r2SCAN+rVV10 predicts that Br substituting for O in Sn2OF5 [C2/m] (1 in 4) has a substitution energy of 4.76 eV.
SCAN+rVV10 gives Sc substituting for Ti in HfTiO4 [Pnc2] (1 in 4) (remark: doubtful: it includes the strain energy of another functional's geometry) a substitution energy of 1.73 eV.
OFR2 predicts that a Hf substitutional on Bi in Y2BiO2 [I4/mmm] (substituted fraction x = 1/5) (remark: doubtful: it includes the strain energy of another functional's geometry) has a substitution energy of 2.94 eV.
r2SCAN predicts that a Si substitutional on Cu in Sr2CuO3 [Immm] (substituted fraction x = 1/5) has a substitution energy of -2.64 eV.
r2SCAN+rVV10 predicts that As substituting for Si (next to 2 Ge and 2 Sn) in Sn3Ge3Si2 [Pmm2] (1 in 8) (remark: doubtful) has a substitution energy of 0.07 eV.
HSE06 predicts that a Sn substitutional on Li in antifluorite Li2O (substituted fraction x = 1/16) has a substitution energy of 6.35 eV.
PBEsol gives a Hf substitutional on Sc (12-fold site) in Sc6ZnTe2 [P-62m] (substituted fraction x = 1/18) a substitution energy of 0.30 eV.
SCAN+rVV10 gives an I substitutional on Se (site 1 of 4) in 4Ha-TaSe2 (substituted fraction x = 1/24) (remark: doubtful: it includes the strain energy of another functional's geometry) a substitution energy of 0.19 eV.
rVV10 predicts that S substituting for Se (site 7 of 7) in Pt3ZrTeSe7 [P3m1] (1 in 21) has a substitution energy of -0.12 eV.
r2SCAN+SOC gives Ti substituting for Ta (next to 12 Co, 1 Ta and 3 W) in Ta3WCo8 [P3m1] (1 in 9) (remark: doubtful: it includes the strain energy of another functional's geometry) a substitution energy of -0.10 eV.
HSE06 gives a B substitutional on Si (site 3 of 6) in ordered Ge0.25Si0.75 [P3m1] (substituted fraction x = 1/24) (remark: doubtful: it includes the strain energy of another functional's geometry) a substitution energy of 1.11 eV.
PET-OMat-S (machine-learned potential) predicts that Sn substituting for Ge in Zr5Ge3 [P63/mcm] (1 in 12) has a substitution energy of 0.84 eV.
HSE06 predicts that a Zn substitutional on Fe in SrLaFeSnO6 [Pc] (substituted fraction x = 1/4) (remark: not the ground state; doubtful: it includes the strain energy of another functional's geometry) has a substitution energy of 2.98 eV.
PET-MAD-S 1.6 (machine-learned potential) predicts that a N substitutional on C (site 1 of 2) in ZrTi5C6 [C2/m] (substituted fraction x = 1/18) has a substitution energy of -2.31 eV.
r2SCAN+SOC predicts that a Sn substitutional on Si in VSi2 [I4/mmm] (substituted fraction x = 1/18) has a substitution energy of 2.10 eV.
AM05 gives Ru substituting for Fe in Zr3Fe [Cmcm] (1 in 6) (remark: doubtful: it includes the strain energy of another functional's geometry) a substitution energy of -0.36 eV.
PBEsol predicts that a Zn substitutional on Pt in Pt6Pd2B [Fm-3m] (substituted fraction x = 1/24) has a substitution energy of -1.01 eV.
PBEsol gives a Ti substitutional on Y in YCo2Ga2 [Cmme] (substituted fraction x = 1/6) a substitution energy of 1.65 eV.
rVV10 predicts that a Bi substitutional on Si in InSiTe3 [P-31m] (substituted fraction x = 1/6) has a substitution energy of 1.00 eV.
LDA predicts that Ca substituting for Y (next to 1 Ni and 6 Pt) in Y3Pt2Ni [P21/m] (1 in 12) (remark: doubtful: it includes the strain energy of another functional's geometry) has a substitution energy of 0.75 eV.
r2SCAN+D3(BJ) predicts that P substituting for Se (site 3 of 4) in In8Te3Se4S [P3m1] (1 in 12) has a substitution energy of 1.76 eV.
HSE06 predicts that a W substitutional on Ti (13-fold site) in ordered Zr0.5Ti1.5Ru [P4/mmm] (substituted fraction x = 1/12) (remark: doubtful: it includes the strain energy of another functional's geometry) has a substitution energy of 1.01 eV.
LDA predicts that Ni substituting for Co in Y2CoZn [Fm-3m] (1 in 8) (remark: doubtful: it includes the strain energy of another functional's geometry) has a substitution energy of -0.55 eV.
PET-OMat-S (machine-learned potential) gives a Na substitutional on Hg in cinnabar HgTe (substituted fraction x = 1/12) a substitution energy of -0.83 eV.
PBEsol gives a Ni substitutional on Pd in PdCu7 [Fm-3m] (substituted fraction x = 1/4) a substitution energy of 0.33 eV.
rVV10 predicts that a Cd substitutional on Al (next to 4 Rh and 4 Ru) in Ru3RhAl4 [P4/mmm] (substituted fraction x = 1/16) has a substitution energy of 2.70 eV.
vdW-DF2 predicts that an O substitutional on P in AgCu5P [P4/mmm] (substituted fraction x = 1/4) (remark: doubtful: it includes the strain energy of another functional's geometry) has a substitution energy of -0.87 eV.
HSE06 predicts that an Y substitutional on Gd in GdLa3O [Cmmm] (substituted fraction x = 1/6) (remark: doubtful: it includes the strain energy of another functional's geometry) has a substitution energy of -0.09 eV.
PBEsol predicts that a P substitutional on S (site 3 of 3) in ordered CdS0.6Te0.4 [Cm] (substituted fraction x = 1/9) has a substitution energy of 2.00 eV.
MACE-MPA-0 (machine-learned potential) predicts that a N substitutional on S in PtS [P4_2/mmc] (biaxial ε∥ = +1.5% on (001), doping level 1/16) has a substitution energy of 3.10 eV.
PBEsol gives a Sb substitutional on W in TaWSe4 [P-6m2] (substituted fraction x = 1/4) (remark: doubtful: it includes the strain energy of another functional's geometry) a substitution energy of 3.70 eV.
LDA gives a N substitutional on Se (site 2 of 2) in W3Se2Te4 [P3m1] (substituted fraction x = 1/8) (remark: doubtful: it includes the strain energy of another functional's geometry) a substitution energy of 0.58 eV.